{"formula": "Cl-capped Si(111) with Cl bonded 1:1 to the top-layer Si atoms", "case": "surface Si atom (bonded to 4 Si; 2.8 Å below the surface's top heavy atom; one of 9 alike)", "xc": "r²SCAN ΔSCF on r²SCAN+rVV10 geometries", "Si 2p3/2 binding energy (referenced to the vacuum level, calibrated to one measured line) [eV]": 104.90, "Si 2p3/2 core-level shift with respect to the substrate line [eV]": -0.17, "Si 2p3/2 BE shift from the substrate line (initial-state part only) [eV]": -0.26, "final-state component of the Si 2p3/2 CLS (referenced to the substrate line) [eV]": 0.09}